DFT results

Ba4 H6 Na1 O6 Y3 in P21/c, No. 14 was studied in r2SCAN meta-GGA, where its cell volume per atom equals 17.0 A^3/atom. RuTaO4 in C2/m was studied in r2SCAN meta-GGA, where its cell volume per atom equals 11.2 A^3/atom. Al2 Cu1 Li1 S4 in P-4m2, No. 115 was studied in HSE06 hybrid DFT, where its theoretical bandgap equals 3.09 eV. Within r2SCAN meta-GGA, Au2 Co18 Cu8 Ir1 Ni14 in R-3m, No. 166 is found to have a cell volume per atom of 11.2 A^3/atom. a (101)-oriented O40 Sn4 Ti15 W1 surface in P1, No. 1 was studied in r2SCAN meta-GGA, where its γ_surf equals 1.07 J m⁻². a (151)-oriented B1 Nb1 W2 surface in Cmcm, No. 63 was studied in DFT (PBEsol), where its γ_surf equals 3.76 J m⁻². Within r²SCAN+rVV10, Bi2 Sc1 Zr1 in P-3m1, No. 164 is found to have a shear modulus of 42 GPa and a Young's modulus of 106 GPa. The (22-1) surface of YBi2ScO8 in C2/c was studied in HSE06, as a correction to r²SCAN+rVV10 (remark: about 1.2 eV less on a face of like energy; a learned potential puts a cut that couldn't be used 0.14 J/m² lower), where its HSE06 ionisation potential (IP) equals 8.38 eV and its E_vac − E_CBM (HSE06, most stable face) equals 5.96 eV.